Relaxed structures from a DFT study of the recoil ejection of N from the surface of initially bare Cu(110), then modified (added N: 11.2 per nm²)

They can include metastable forms, forms that only their symmetry keeps from distorting, and reference structures, such as a clean host or a free molecule. Many lattices were held, and may come from another functional. Learned potentials proposed many of the starting structures, and made any amorphous part.

A slab (64 Cu and 8 N atoms), relaxed in r2SCAN with the first 24 atoms held:
72
Lattice="10.07 0 0 0 7.1206 0 0 0 24.1" pbc="T T F"
Cu 1.259 1.78 2
Cu 3.776 1.78 2
Cu 6.294 1.78 2
Cu 8.811 1.78 2
Cu 1.259 5.34 2
Cu 3.776 5.34 2
Cu 6.294 5.34 2
Cu 8.811 5.34 2
Cu 0 0 3.259
Cu 2.518 0 3.259
Cu 5.035 0 3.259
Cu 7.552 0 3.259
Cu 0 3.56 3.259
Cu 2.518 3.56 3.259
Cu 5.035 3.56 3.259
Cu 7.552 3.56 3.259
Cu 1.259 1.78 4.518
Cu 3.776 1.78 4.518
Cu 6.294 1.78 4.518
Cu 8.811 1.78 4.518
Cu 1.259 5.34 4.518
Cu 3.776 5.34 4.518
Cu 6.294 5.34 4.518
Cu 8.811 5.34 4.518
Cu 0.05 0 5.773
Cu 2.557 0 5.797
Cu 5.056 0 5.807
Cu 7.513 0 5.779
Cu 0.047 3.56 5.775
Cu 2.555 3.56 5.798
Cu 5.055 3.56 5.807
Cu 7.511 3.56 5.779
Cu 1.341 1.778 7.06
Cu 3.856 1.78 7.106
Cu 1.341 5.343 7.06
Cu 3.856 5.341 7.106
Cu 6.291 1.78 7.19
Cu 8.796 1.776 7.152
Cu 6.291 5.34 7.19
Cu 8.796 5.345 7.152
N 8.47 0 7.538
N 8.497 3.56 7.517
Cu 2.605 0 8.339
Cu 2.61 3.56 8.338
Cu 0.105 0 8.42
Cu 5.104 0 8.418
Cu 0.121 3.56 8.411
Cu 5.105 3.56 8.416
Cu 7.75 0 9.314
Cu 7.751 3.56 9.283
Cu 3.797 1.78 9.633
Cu 3.797 5.34 9.633
Cu 1.32 1.78 9.84
Cu 6.105 1.78 9.786
Cu 1.32 5.341 9.84
Cu 6.105 5.34 9.786
N 1.269 0 10.038
N 1.271 3.561 10.039
Cu 9.716 0 10.937
Cu 9.711 3.56 10.925
Cu 2.848 0 11.086
Cu 2.849 3.56 11.088
N 7.902 -0.001 11.311
N 7.886 3.56 11.261
Cu 7.942 1.781 11.443
Cu 7.942 5.339 11.443
Cu 6.05 0 11.642
Cu 6.044 3.56 11.641
N 4.291 0 12.241
Cu 4.314 1.78 12.161
N 4.288 3.561 12.249
Cu 4.314 5.341 12.161
